DFT results

Task: estimate the r²SCAN+U+rVV10 result for RbLiCuBr4 (P-1, no. 2).
Answer: shortest Cu–Br distance 2.37 angstrom, shortest Li–Br distance 2.56 angstrom and shortest Rb–Br distance 3.49 angstrom

Q: What does r2SCAN meta-GGA give for Ca3PtGa3 (C2/m)?
A: The shortest Pt–Ga distance is 2.51 angstrom, the Ga–Ga nearest-neighbor distance is 2.58 angstrom, the shortest Ca–Ga distance is 3.11 angstrom and the shortest Ca–Pt distance is 3.12 angstrom.

Q: What does r²SCAN+rVV10 give for Rb6Au2OCl2 (C2/m, no. 12)?
A: The shortest Rb–O distance is 2.72 angstrom, the shortest Rb–Cl distance is 3.21 angstrom and the shortest Rb–Au distance is 3.42 angstrom.

Task: estimate the r²SCAN+U result for NiGa2CrO6 (C2/c, no. 15).
Answer: shortest Ga–O distance 1.83 angstrom, shortest Cr–O distance 1.86 angstrom and shortest Ni–O distance 2.02 angstrom

Task: estimate the r2SCAN meta-GGA result for La2MoC2 (Pnma, no. 62).
Answer: shortest Mo–C distance 1.93 angstrom and shortest La–C distance 2.68 angstrom

Task: estimate the r²SCAN+rVV10 result for Tl2ZnGeS4 (I-42m, no. 121).
Answer: shortest Ge–S distance 2.24 angstrom, shortest Zn–S distance 2.38 angstrom and Tl–Tl nearest-neighbor distance 3.11 angstrom

Task: estimate the r2SCAN meta-GGA result for CaIrSi3 (I4mm).
Answer: shortest Ir–Si distance 2.35 angstrom and shortest Ca–Si distance 3.09 angstrom

Q: What does r2SCAN meta-GGA give for V2WCr3 (Cmmm)?
A: The shortest V–Cr distance is 2.53 angstrom and the shortest W–Cr distance is 2.57 angstrom.

Task: estimate the r2SCAN meta-GGA result for CaCrMnC2 (I-4m2, no. 119).
Answer: shortest Cr–C distance 1.98 angstrom, shortest Mn–C distance 1.98 angstrom and shortest Ca–C distance 3.03 angstrom

Q: What does r²SCAN+rVV10 give for K3Np2PuS6 (C2/m, no. 12)?
A: The shortest Np–S distance is 2.82 angstrom, the shortest Pu–S distance is 2.82 angstrom and the shortest K–S distance is 3.19 angstrom.

Task: estimate the r2SCAN meta-GGA result for Cu2MoO4 (Fddd, no. 70).
Answer: shortest Mo–O distance 1.78 angstrom and shortest Cu–O distance 1.81 angstrom

Task: estimate the r2SCAN meta-GGA result for Cr2RuIr5 (Amm2).
Answer: shortest Cr–Ir distance 2.65 angstrom and shortest Cr–Ru distance 2.65 angstrom

Q: What does r²SCAN+U give for Hg3Ni3PdO8 (C2/m)?
A: The shortest Pd–O distance is 2.01 angstrom, the shortest Hg–O distance is 2.03 angstrom and the shortest Ni–O distance is 2.06 angstrom.

Task: estimate the r2SCAN meta-GGA result for Sr3Al2N4 (C2/c, no. 15).
Answer: shortest Al–N distance 1.91 angstrom and shortest Sr–N distance 2.58 angstrom

Q: What does r2SCAN meta-GGA give for YZnGa (P63mc)?
A: The shortest Zn–Ga distance is 2.58 angstrom and the shortest Y–Zn distance is 2.96 angstrom.

Q: What does r2SCAN meta-GGA give for SrYSi3 (Cmcm, no. 63)?
A: The Si–Si nearest-neighbor distance is 2.34 angstrom, the shortest Y–Si distance is 2.90 angstrom and the shortest Sr–Si distance is 3.22 angstrom.

Q: What does r²SCAN+rVV10 give for CsNp2Se6 (C2/m)?
A: The Se–Se nearest-neighbor distance is 2.39 angstrom, the shortest Np–Se distance is 2.90 angstrom and the shortest Cs–Se distance is 3.59 angstrom.

Q: What does r²SCAN+rVV10 give for C6H5Cl3KNO5Ru (P-1)?
A: The shortest O–H distance is 0.98 angstrom, the shortest C–H distance is 1.08 angstrom, the shortest O–N distance is 1.15 angstrom, the shortest C–O distance is 1.28 angstrom, the shortest Ru–N distance is 1.72 angstrom and the shortest H–Cl distance is 2.12 angstrom.

Q: What does r²SCAN+U+rVV10 give for KGe2VCl8 (P-1, no. 2)?
A: The shortest Ge–Cl distance is 2.24 angstrom, the shortest V–Cl distance is 2.35 angstrom and the shortest K–Cl distance is 3.20 angstrom.

Task: estimate the r²SCAN+rVV10 result for Sr4AsPCl2 (P2/m).
Answer: shortest Sr–P distance 2.99 angstrom, shortest Sr–As distance 3.02 angstrom and shortest Sr–Cl distance 3.20 angstrom

Task: estimate the r2SCAN meta-GGA result for PrAsS (Pnma, no. 62).
Answer: As–As nearest-neighbor distance 2.56 angstrom and shortest Pr–S distance 2.90 angstrom

Q: What does r²SCAN+rVV10 give for Na2PbThSe4 (P2/m)?
A: The shortest Th–Se distance is 2.88 angstrom, the shortest Na–Se distance is 2.98 angstrom and the shortest Pb–Se distance is 3.04 angstrom.

Q: What does r2SCAN meta-GGA give for ScPt3Ga2 (P63/mmc)?
A: The shortest Pt–Ga distance is 2.54 angstrom and the shortest Sc–Pt distance is 2.87 angstrom.

Q: What does r²SCAN+U give for LiVSi2O6 (P2_1/c, no. 14)?
A: The shortest Si–O distance is 1.60 angstrom, the shortest V–O distance is 1.92 angstrom and the shortest Li–O distance is 2.03 angstrom.